DFT results

Mg₃NiO₄ (space group Pm3̄m), -3% uniaxial strain along [110] | DFT (PBEsol) | magnetic moment 0.00 μ_B/atom
Ga₄Mn (space group Im3̄m), at 8 GPa | rMS-RPBEl | magnetic moment 0.00 μ_B/atom
CdMn₂O₄Zn (space group I4̄2m), on the lattice of Mg2CdZnO4 | r2SCAN meta-GGA | magnetic moment 1.25 μ_B/atom
AlMn₂Mo (space group Fm3̄m), -4.5% biaxial strain in the (001) plane, other dimensions held | rVV10 | magnetic moment 0.24 μ_B/atom
GdRhH6 (space group R-3m) | DFT (PBEsol) | magnetic moment 0.88 μ_B/atom
MnRh (space group Pm3̄m), +2.4% biaxial strain in the (110) plane | r²SCAN+rVV10 | magnetic moment 2.10 μ_B/atom
CsErS₂ (space group R3̄m), -2.4% biaxial strain in the (0001) plane | HSE06 hybrid DFT | magnetic moment 0.75 μ_B/atom
Ni₂O₆TiZr (space group R3) | optB88-vdW | magnetic moment 0.40 μ_B/atom
AlAu₂Ce (space group Fm3̄m) | PBEsol+SOC | magnetic moment 0.09 μ_B/atom
CrMn₂Ta₂Ti (space group C2/m) | DFT (PBEsol) | magnetic moment 0.13 μ_B/atom
1T-VTe2 (space group P-3m1), -4.5% biaxial strain in the (0001) plane | rVV10 | magnetic moment 0.28 μ_B/atom
Ag₄Ti₃ (space group I4/mmm) | r²SCAN+rVV10 | magnetic moment 0.11 μ_B/atom
Cu₃HfTi₂ (space group P3̄m1), on the lattice of HfTi2Zn3 | MS-B86bl | magnetic moment 0.48 μ_B/atom
PdTe₄Ti (space group P3̄m1), on the lattice of PtPdTe4 | OFR2 | magnetic moment 0.07 μ_B/atom
Ba3Ti2S6 (space group I4/mmm), +0.5% biaxial strain in the (001) plane | DFT (PBEsol) | magnetic moment 0.03 μ_B/atom
CrGa₂ (space group P6/mmm) | HISS | magnetic moment 1.32 μ_B/atom
AlCoMoNi (space group Pmmm) | DFT (PBEsol) | magnetic moment 0.32 μ_B/atom
CrMn₂Ni (space group P4/mmm) | LAK | magnetic moment 2.40 μ_B/atom
Fe₅Ni (space group P4/mmm), -1.5% uniaxial strain along [001] | DFT-LDA (remark: not the ground state) | magnetic moment 2.15 μ_B/atom
F₆FeV (space group R3̄), +2% biaxial strain in the (0001) plane | HSE12 | magnetic moment 0.38 μ_B/atom
Se₂Te₂VW (space group P6̄m2) | SOGGA | magnetic moment 0.16 μ_B/atom
A15 AlV₃ | DFT-LDA | magnetic moment 0.00 μ_B/atom
Co₆In₄MnV (space group C2/m) | GAM (remark: doubtful) | magnetic moment 0.70 μ_B/atom
BaF₆VZn (space group P312) | TASK | magnetic moment 0.33 μ_B/atom